Simulation summary

At the r2SCAN meta-GGA level, the C_O-V_O associate in monoclinic hafnium(IV) oxide (q = 0, 3-fold and 4-fold coordinated O sites, host O–Hf bond lengths 2.04–2.14 Å and 2.14–2.25 Å, respectively) shows a Bader charge of one Hf atom 5.0 Å from the defect center of 2.65 e and a Bader charge of one O atom 5.1 Å from the defect center of -1.34 e.
At the transition-state theory on rev-vdW-DF2//r²SCAN+rVV10 level, (2,4-dimethylpentadienyl)(ethylcyclopentadienyl)ruthenium adsorbed on a full inhibitor layer of (dimethylamino)trimethylsilane (bound by SiMe3(NMe2) → SiC5H14N* + ½ H2; 1.9 per nm²) on pristine Ru(0001) (lateral cell area 1.57 nm², under 10 Pa of gas) (remark: not checked against measurements; with estimated vibrations) shows a log10 of the equilibrium fractional coverage by the intact molecule at 250 °C, ignoring reactions of -10.0.
At the r2SCAN meta-GGA level, interstitial H in VSi2 [P6222] (most stable site, H next to 2 V and 2 Si) shows a ħω_min of the three H normal modes (frozen host) of 123 meV, a second-lowest of the three local vibrational mode energies of H (host atoms fixed) of 137 meV and a highest H vibrational frequency ħω in the rigid-lattice approximation of 187 meV.
According to HSE06 hybrid DFT, Pca2_1 ZrO2:(Y,Sc) with 6.25% Y and 6.25% Sc on the cation sublattice and 3.12% charge-compensating V_O on the O sublattice (mechanically free, single Zr28Y2Sc2O62 SQS, monodomain, long axis as 1, polarization as 3, sign of P taken from the fluorite reference) (remark: not checked against measurements; a more distorted form of the stress-free polar phase is lower) has a piezoelectric modulus d33 of -0.6 pm/V, a piezoelectric modulus d31 of -1.1 pm/V, a piezoelectric modulus d32 of -3.1 pm/V, a piezoelectric modulus d15 of -0.9 pm/V, a piezoelectric modulus d24 of 9.1 pm/V and a thin-film piezoelectric coefficient d33,f along c, substrate-clamped of -1.96 pm/V.
At the r²SCAN with spin–orbit coupling level, A15 Mo3Pt (r2SCAN-optimized geometry) (remark: the lattice has imaginary phonons at 295 K in one or more functionals) shows an average Fermi velocity of 3.96 ×10⁵ m/s.
According to r²SCAN + Boltzmann transport, melt-quenched SiO2 thin film on CsCl-type NiAl(110) (39 atoms/nm² layer, averaged over 2 samples, 93 Å² surface cell) (remark: this method missed its lab check on pure metals; a learned potential made the layer) has a complement of the specularity parameter, 1 - p (0 for specular scattering) of 0.606, a one surface's contribution to (ρ − ρ_0)d in a thick film, averaged over all current directions of 8.40 μΩ cm nm, a one surface's contribution to (ρ − ρ_0)d in a thick film with current along [001] of 6.45 μΩ cm nm and a one surface's contribution to (ρ − ρ_0)d in a thick film with current along [1-10] of 10.35 μΩ cm nm.
According to HSE06 hybrid DFT, Eu-doped polar orthorhombic Hf0.5Zr0.5O2 (Pca2₁) with Eu on 6.25% of cation sites and charge-compensating vacancies on 1.56% of O sites (no applied stress, one SQS realization with cell contents Hf15Zr15Eu2O63) has a direction-averaged clamped-strain static permittivity of 23.1, a long-axis (a) static dielectric constant, strain-clamped of 19.9, a static relative permittivity ε_r along the b axis at constant strain of 24.3 and a static relative permittivity ε_r along the polar c-axis at constant strain of 25.0.
According to rev-vdW-DF2, WOCl3 adsorbed on Si-terminated tetragonal WSi2(112) (remark: the surface itself rearranges; some starts fell apart, so it may be short-lived) has a ΔZPE of adsorption of 0.04 eV, a total net Bader charge summed over the adsorbate atoms of -2.24 e, a Δφ on adsorption at 1.24 nm² per adsorbate of 0.57 eV and a highest harmonic wavenumber of the adsorbate of 573 1/cm.
According to scalar-relativistic MP2, an isolated pair of neutral Na and Cu atoms (lowest electronic state found, relative to the separate atoms) (remark: not checked against measurements) has an interaction energy ΔE_int at 1 Å of 49.76 eV, an interaction energy ΔE_int at 1.2 Å of 18.62 eV, an interaction energy ΔE_int at 1.3 Å of 11.68 eV, an interaction energy ΔE_int at 1.4 Å of 7.357 eV, an interaction energy ΔE_int at 1.5 Å of 4.561 eV and an interaction energy ΔE_int at 1.6 Å of 2.683 eV.
According to HSE06 hybrid DFT, Nb_Si in diamond cubic elemental silicon [Fd-3m] (global-minimum configuration found for each charge state) has a shift of the defect formation energy on -1.5% hydrostatic volume change, q = +1, Fermi level pinned at the valence band maximum of -2 meV, a shift of the defect formation energy on +1.5% hydrostatic volume change, q = +1, Fermi level pinned at the valence band maximum of -4 meV, a change in defect formation energy at -2% biaxial strain in the (001) plane, most favorable orientation, charge state +1, Fermi level at the VBM of 54 meV, a change in defect formation energy at +2% biaxial strain in the (001) plane, most favorable orientation, charge state +1, Fermi level at the VBM of 128 meV, a change in defect formation energy at -1% strain under uniaxial stress along [110] for charge state +1, most favorable orientation, Fermi level at the VBM of 9 meV and a change in defect formation energy at +1% strain under uniaxial stress along [110] for charge state +1, most favorable orientation, Fermi level at the VBM of -21 meV.
According to harmonic transition-state theory on RPBE//rev-vdW-DF2, CCHCHCHCHC* → CHCHCHC* + CHC* on Si-terminated Mo3Si(110) has a log10 k_f(200 °C) in s⁻¹ of 2.1, a log10 k_f(300 °C) in s⁻¹ of 4.2, a log10 k_f(400 °C) in s⁻¹ of 5.8 and a log10(k_rev/s⁻¹) at 300 °C, per site at unit coverages of 5.2.
According to r2SCAN meta-GGA, a Zn atom (bonded to 4 O; 3.28 Å from the defect) at interstitial H (charge +1; as a hydroxyl; nearest metals Ga at 2.5 Å, In at 2.6 Å, In at 2.7 Å, In at 2.9 Å and Ga at 2.9 Å) in non-crystalline InGaZnO4 (remark: such values missed their lab check; a learned potential made the glass; includes a lasting rearrangement of the glass) has a ⁶⁷Zn C_Q of -29.0 MHz and an asymmetry parameter η of the electric field gradient tensor of 0.70.
At the B2GP-PLYP-D3(BJ)//ωB97X-D3(BJ) level, the gas-phase dissociative ionization e⁻ + BH(NMe3) → B(NMe3)⁺ + H + 2 e⁻ (remark: not checked against measurements; a ground state's spin is unsure) shows a 0 K thermochemical threshold energy of 8.72 eV.
According to scalar-relativistic PBE0, a pair of neutral Sn and Sb atoms in vacuum (lowest-lying state found, measured from the free-atom dissociation limit) (remark: not checked against measurements) has an interaction energy ΔE_int at 2.4 Å of -1.983 eV.
According to HSE06 hybrid DFT, V_Ga in monoclinic gallium sesquioxide (charge +1, spin 1, on the Ga site with 4 O at a mean 1.84 Å, about C1 symmetry, nucleus: Ga with 5 O at 1.88 to 2.05 Å, part of the defect, 3.5 Å from the atom with the most spin) (remark: a lower, rearranged state exists; the state is in doubt; the isotropic part lacks core polarization) has a smallest-magnitude principal value of the ⁶⁹Ga hyperfine tensor of -2.19 MHz, a middle principal value of A(⁶⁹Ga) by magnitude of -3.36 MHz and a principal value of A(⁶⁹Ga) with the greatest magnitude of -3.38 MHz.
According to HSE06 on r²SCAN+rVV10 geometries, polar orthorhombic (Pca21) ZrO2 with Sr on 3.12% of the cation sites and compensating vacancies on 1.56% of the O sites ((111) film at -3% biaxial strain, one quasi-random Zr31SrO63 cell, uniform polarization reversal with oxygen crossing the cation planes, through Pbcm) has a theoretical bandgap (at the transition state) of 4.87 eV.
At the HSE06 hybrid DFT level, Au on Mg's site in MgO [Fm-3m] (in its lowest form at each charge) (remark: not checked against measurements) shows a relaxation volume of the defect with charge 0 of 10.1 Å³.
At the r2SCAN meta-GGA level, F_i in cubic indium monophosphide [F-43m] (charge state -1) shows a F–In interatomic distance (4 closest In neighbours) of 2.41 Å, a harmonic fluorine–indium stretch constant for the 4 closest indium atoms of 0.5 eV/Å², a F–P interatomic distance (6 closest P neighbours) of 3.06 Å and a harmonic fluorine–phosphorus stretch constant for the 6 closest phosphorus atoms of 1.4 eV/Å².
At the ωB97M-V//ωB97X-D3(BJ) level, gaseous PtS2 (name: platinum disulfide) (remark: spin-contaminated) shows a S 3p character of the excess-electron orbital in the relaxed anion of 72 %, a Pt 5d character of the excess-electron orbital in the relaxed anion of 27 % and a r_rms (added-electron orbital, anion at its optimized geometry) of 1.9 Å.
At the r²SCAN+rVV10 level, the reaction Ge2H6(g) → GeH3* + GeH3* (dissociative adsorption; GeH3 goes to the Si atom and GeH3 to the C atom) at the two atoms of one dimer (bare Si and bare C) on otherwise hydrogen-covered silicon (001)-(2×1) surface (2.36 nm² surface cell) (remark: not checked against measurements; other bonds change too; the product isn't quite the equation's) shows an E_rxn (product vs. separated reactants) of -0.95 eV.
At the transition-state theory on rev-vdW-DF2//r²SCAN+rVV10 (no better than guessing on published processes) level, the initial uptake of dicarbonyl(methylcyclopentadienyl)(nitrosyl)molybdenum with no inhibitor on clean Co(0001) vs. amorphous SiO2 with 4.1 OH/nm² (precursor supplied at 10 Pa) (remark: this method missed its lab check on sticking probabilities; first steps on ideal surfaces, not a film's selectivity; one patch of a glass that a learned potential made; the slab has a lower form; this approach missed its lab check on selectivity; uptake on Co(0001) may be too high) shows a lg of the substrate-to-substrate uptake rate ratio, Co(0001) divided by SiO2, T = 150 °C of 15.3, a lg of the substrate-to-substrate uptake rate ratio, Co(0001) divided by SiO2, T = 250 °C of 13.4 and a lg of the substrate-to-substrate uptake rate ratio, Co(0001) divided by SiO2, T = 350 °C of 12.0.
According to DFT (PBEsol), wurtzite Al0.67Sc0.33N with Si on 2.08% of the cation sites and C on 2.08% of the anion sites (stress-free, one quasi-random Al31Sc16SiCN47 cell) (remark: the same calculation in HSE06 missed its lab check) has a theoretical bandgap (counting any defect levels) of 2.47 eV.
According to PW6B95-D3(BJ)//ωB97X-D3(BJ), the gas-phase ligand exchange HfCl4 + SiH3N(CH3)2 → Hf(N(CH3)2)Cl3 + SiH3Cl (remark: not checked against measurements; the saddle lies below the separated products) has a 298 K activation enthalpy for the singlet channel measured from the separated-reactant asymptote of 19.6 kJ mol⁻¹.
At the r²SCAN+rVV10 level, a full inhibitor layer of butyltrihydroxysilane (bound by Si(nBu)(OH)3 → SiC4H11O3* + ½ H2) on TiN (100), bare (1.78 nm² slab cell, inhibitor loading 5.6 molecules/nm²) (remark: its electronic state is in doubt) shows an E_vac − E_F of 3.66 eV.
At the r2SCAN meta-GGA level, MoSi2 (moly disilicide) [I4/mmm] shows a bulk electronic density of states at E_F of 0.0679 states/(eV atom).
According to r²SCAN+rVV10, Cu(111) under a methylated silica monolayer that faces it with 2 metal-bound oxygens and 2 hydroxyl groups per Si8O12 cell (a model of a low-k dielectric) (remark: an idealized interface) has a minimum Cu-H distance of 2.26 Å, a minimum Cu-O distance of 2.06 Å, a minimum Cu-Si distance of 3.20 Å, a work function including the monolayer's own dipole of 3.61 eV and a Bader charge of the monolayer per cell of -1.43 e.
According to B2GP-PLYP-D3(BJ)//ωB97X-D3(BJ), the gas-phase dissociative electron attachment e⁻ + SnMe3(tBu) → SnMe2(tBu) + CH3⁻ (remark: not checked against measurements) has a 0 K thermochemical threshold energy of 2.96 eV.
At the HSE06 (relaxed in HSE06) level, substitutional N on the O site in amorphous In-Zn-O (In:Zn = 1:3) (O site, d(O–Zn) = 1.95, 2.00, 2.03 Å and d(O–In) = 2.05 Å in the defect-free cell) (remark: a learned potential made the glass; not checked against measurements, and a related check on crystals missed; the RPA puts such levels lower in energy; one site in one model) shows a (+1/-1) transition level below the conduction band of 0.76 eV.
At the r2SCAN meta-GGA level, the F_O-F_O associate in α-aluminum(III) oxide [R-3c] (charge state 0) (remark: such values missed their lab check) shows an initial-state O 1s BE shift vs. the perfect crystal (avg. of 2 atoms, 4.9 Å from defect center) of 0.21 eV.
According to r²SCAN ΔSCF, an O atom (neighbours Ga at 1.90 Å (which has 3 O), Ga at 1.93 Å (5 O), In at 2.32 Å (3 O), In at 2.33 Å (5 O); 2.24 Å from the defect) at an O vacancy holding one H (charge -1; as H on metal; the missing O was bonded to 2 In and 1 Ga; nearest metals Ga at 1.8 Å, In at 2.2 Å, In at 2.2 Å, Ga at 3.4 Å and In at 3.5 Å) in amorphous multicomponent oxide with In, Ga and Zn cations in a mole ratio of 2:3:1 (remark: not checked against measurements; a learned potential made the glass; it may ionize in a larger cell; metals trap two of the electrons, and in HSE06 such forms are almost never as stable as charge +1; includes a lasting rearrangement of the glass; without the cell's charged background, about 0.2 eV higher per unit of positive charge) has an E_B(O 1s) − ⟨E_B(O 1s, defect-free film)⟩ of 0.50 eV.
According to harmonic transition-state theory on optB88-vdW//rev-vdW-DF2, the conversion of adsorbed CH3C(O)CHCHCHCH and adsorbed oxygen into adsorbed CH3C(O)CHCCHCH and adsorbed OH on Ir(111) (remark: the same calculation in rev-vdW-DF2 missed its lab check on barriers) has a 200 °C forward rate constant per site at unit coverages, log10(k/s⁻¹) of -0.2, a 300 °C forward rate constant per site at unit coverages, log10(k/s⁻¹) of 2.2, a 400 °C forward rate constant per site at unit coverages, log10(k/s⁻¹) of 3.9 and a log10(k_rev/s⁻¹) at 300 °C, per site at unit coverages of 1.9.
At the ωB97M-V//ωB97X-D3(BJ) level, the gas-phase dissociative ionization e⁻ + FeCpCl(CO)2 → FeCpCl(CO) + CO⁺ + 2 e⁻ (remark: not checked against measurements; a ground state's spin is unsure) shows a 0 K thermochemical threshold energy of 15.01 eV.